a collision-limit estimate on PBE0-D3(BJ) predicts that the gas-phase reaction TiMe3 → TiMe2 + Me (remark: not checked against measurements) has a log10 of an upper bound on the high-pressure rate constant in s⁻¹ (200 °C) of -11.2, a log10 of an upper bound on the high-pressure rate constant in s⁻¹ (300 °C) of -6.1 and a log10 of an upper bound on the high-pressure rate constant in s⁻¹ (400 °C) of -2.6.
a collision-limit estimate on ωB97M-V//PBE0-D3(BJ) gives the gas-phase reaction Ga(OMe)3 → Ga(OMe)2 + OMe (remark: not checked against measurements) a log10 of an upper bound on the high-pressure rate constant in s⁻¹ (200 °C) of -20.1, a log10 of an upper bound on the high-pressure rate constant in s⁻¹ (300 °C) of -13.3 and a log10 of an upper bound on the high-pressure rate constant in s⁻¹ (400 °C) of -8.5.
a collision-limit estimate on PBE0-D3(BJ) predicts that the gas-phase reaction Ru(OAc)2 → Ru(OAc) + OAc (remark: not checked against measurements) has a log10 of an upper bound on the high-pressure rate constant in s⁻¹ (200 °C) of -27.6, a log10 of an upper bound on the high-pressure rate constant in s⁻¹ (300 °C) of -19.2 and a log10 of an upper bound on the high-pressure rate constant in s⁻¹ (400 °C) of -13.3.
a collision-limit estimate on ωB97M-V//PBE0-D3(BJ) gives the gas-phase reaction B(nPr)Cl2 → BCl2 + nPr (remark: not checked against measurements) a log10 of an upper bound on the high-pressure rate constant in s⁻¹ (200 °C) of -28.7, a log10 of an upper bound on the high-pressure rate constant in s⁻¹ (300 °C) of -20.2 and a log10 of an upper bound on the high-pressure rate constant in s⁻¹ (400 °C) of -14.2.
a collision-limit estimate on CCSD(T)//PBE0-D3(BJ) predicts that the gas-phase reaction [InMe2(NH2)]2 → 2 InMe2(NH2) (remark: not checked against measurements) has a log10 of an upper bound on the high-pressure rate constant in s⁻¹ (200 °C) of -2.2, a log10 of an upper bound on the high-pressure rate constant in s⁻¹ (300 °C) of 1.8 and a log10 of an upper bound on the high-pressure rate constant in s⁻¹ (400 °C) of 4.7.
a collision-limit estimate on CCSD(T)//PBE0-D3(BJ) gives the gas-phase reaction Sn(dmp)2 → Sn(dmp) + dmp (dmp: 3-dimethylaminopropyl) (remark: not checked against measurements) a log10 of an upper bound on the high-pressure rate constant in s⁻¹ (200 °C) of -8.0, a log10 of an upper bound on the high-pressure rate constant in s⁻¹ (300 °C) of -2.8 and a log10 of an upper bound on the high-pressure rate constant in s⁻¹ (400 °C) of 0.8.
a collision-limit estimate on CCSD(T)//PBE0-D3(BJ) predicts that the gas-phase reaction AgCl(CO) → AgCl + CO (remark: not checked against measurements) has a log10 of an upper bound on the high-pressure rate constant in s⁻¹ (200 °C) of 5.6, a log10 of an upper bound on the high-pressure rate constant in s⁻¹ (300 °C) of 7.7 and a log10 of an upper bound on the high-pressure rate constant in s⁻¹ (400 °C) of 9.1.
a collision-limit estimate on ωB97M(2)//PBE0-D3(BJ) predicts that the gas-phase reaction Li(EtCp) → Li + EtCp (remark: not checked against measurements) has a log10 of an upper bound on the high-pressure rate constant in s⁻¹ (200 °C) of -20.8, a log10 of an upper bound on the high-pressure rate constant in s⁻¹ (300 °C) of -14.2 and a log10 of an upper bound on the high-pressure rate constant in s⁻¹ (400 °C) of -9.5.
a collision-limit estimate on r2SCAN-D4//PBE0-D3(BJ) gives the gas-phase reaction Ti(OH)(OMe)3 → Ti(OMe)3 + OH (remark: not checked against measurements) a log10 of an upper bound on the high-pressure rate constant in s⁻¹ (200 °C) of -30.5, a log10 of an upper bound on the high-pressure rate constant in s⁻¹ (300 °C) of -21.9 and a log10 of an upper bound on the high-pressure rate constant in s⁻¹ (400 °C) of -15.8.
a collision-limit estimate on r2SCAN-D4//PBE0-D3(BJ) predicts that the gas-phase reaction SiBr(OMe)3 → SiBr(OMe)2 + OMe (remark: not checked against measurements) has a log10 of an upper bound on the high-pressure rate constant in s⁻¹ (200 °C) of -31.8, a log10 of an upper bound on the high-pressure rate constant in s⁻¹ (300 °C) of -22.8 and a log10 of an upper bound on the high-pressure rate constant in s⁻¹ (400 °C) of -16.5.
a collision-limit estimate on CCSD(T)//PBE0-D3(BJ) predicts that the gas-phase reaction [AgEt]2 → 2 AgEt (remark: not checked against measurements) has a log10 of an upper bound on the high-pressure rate constant in s⁻¹ (200 °C) of 9.1, a log10 of an upper bound on the high-pressure rate constant in s⁻¹ (300 °C) of 10.6 and a log10 of an upper bound on the high-pressure rate constant in s⁻¹ (400 °C) of 11.6.
a collision-limit estimate on PBE0-D3(BJ) gives the gas-phase reaction [GaMe2(OiPr)]2 → 2 GaMe2(OiPr) (remark: not checked against measurements) a log10 of an upper bound on the high-pressure rate constant in s⁻¹ (200 °C) of 0.6, a log10 of an upper bound on the high-pressure rate constant in s⁻¹ (300 °C) of 4.2 and a log10 of an upper bound on the high-pressure rate constant in s⁻¹ (400 °C) of 6.6.
a collision-limit estimate on CCSD(T)//PBE0-D3(BJ) predicts that the gas-phase reaction LaCl3(PH3) → LaCl3 + PH3 (remark: not checked against measurements) has a log10 of an upper bound on the high-pressure rate constant in s⁻¹ (200 °C) of 9.8, a log10 of an upper bound on the high-pressure rate constant in s⁻¹ (300 °C) of 11.0 and a log10 of an upper bound on the high-pressure rate constant in s⁻¹ (400 °C) of 11.9.
a collision-limit estimate on PBE0-D3(BJ) gives the gas-phase reaction InMe2Br → InMe2 + Br (remark: not checked against measurements) a log10 of an upper bound on the high-pressure rate constant in s⁻¹ (200 °C) of -23.6, a log10 of an upper bound on the high-pressure rate constant in s⁻¹ (300 °C) of -16.6 and a log10 of an upper bound on the high-pressure rate constant in s⁻¹ (400 °C) of -11.6.
a collision-limit estimate on ωB97M(2)//PBE0-D3(BJ) gives the gas-phase reaction BCl2(OMe) → BCl2 + OMe (remark: not checked against measurements) a log10 of an upper bound on the high-pressure rate constant in s⁻¹ (200 °C) of -44.1, a log10 of an upper bound on the high-pressure rate constant in s⁻¹ (300 °C) of -33.2 and a log10 of an upper bound on the high-pressure rate constant in s⁻¹ (400 °C) of -25.4.
a collision-limit estimate on ωB97M(2)//PBE0-D3(BJ) predicts that the gas-phase reaction Fe(tfac)3 → Fe(tfac)2 + tfac (tfac: trifluoroacetylacetonato) (remark: not checked against measurements; a ground state's spin is unsure) has a log10 of an upper bound on the high-pressure rate constant in s⁻¹ (200 °C) of -3.1, a log10 of an upper bound on the high-pressure rate constant in s⁻¹ (300 °C) of 1.1 and a log10 of an upper bound on the high-pressure rate constant in s⁻¹ (400 °C) of 4.0.